WMoS2Se2 (P3m1), neutral antisite W on the Mo sublattice (WMo), vs. pure elements, 24 atoms/cell / r2SCAN (remark: doubtful: it includes the strain energy of another functional's geometry) / formation energy 0.3 eV
Hf4Zr4C3N5 (P1), neutral Zr vacancy (VZr) (site 2 of 4), vs. pure elements, 32 atoms/cell / PBE (remark: doubtful: it includes the strain energy of another functional's geometry) / formation energy 4.3 eV
KS (P-62m), neutral S vacancy (VS) (site 2 of 2), in the sulfur-rich limit, using a cell of 36 atoms / PET-OMat-S (machine-learned potential) / formation energy 1.1 eV
TiNbAlC (P-3m1), neutral C vacancy (next to 6 Ti), 32-atom cell, from the pure elements / PET-MAD-S 1.6 (machine-learned potential) / formation energy 3.5 eV
Nb3CN2 (P-6m2), neutral N vacancy (VN), vs. pure elements, 24 atoms/cell / r2SCAN / formation energy 4.1 eV
ZrTiC2 (R-3m), neutral Ti-on-Zr antisite, 28-atom cell, from the pure elements / PBE / formation energy 0.2 eV
epsilon-TaN (P-62m), neutral Ta vacancy (VTa) (6-fold site), in the tantalum-rich limit, using a cell of 36 atoms / PBE (remark: doubtful: it includes the strain energy of another functional's geometry) / formation energy 3.6 eV
MoSSe (P3m1), neutral Se vacancy (site 4 of 4), 36-atom cell, from the pure elements / MACE-MPA-0+D3(BJ) (machine-learned potential) / formation energy 2.6 eV
ZnCd3S4 (P-43m), neutral S vacancy (VS), vs. pure elements, 32 atoms/cell / r2SCAN / formation energy 2.8 eV
CdMg2O3 (I-4m2), neutral interstitial Cd (Cd_i), vs. pure elements, 30 atoms/cell / PBE / formation energy 3.9 eV
CsAs4F13 (I-4), neutral F vacancy (VF) (site 4 of 4), vs. pure elements, 36 atoms/cell / PBEsol / formation energy 4.4 eV
LaYO3 (P2/m), neutral La vacancy, 30-atom cell, from the pure elements / PBEsol / formation energy 11.2 eV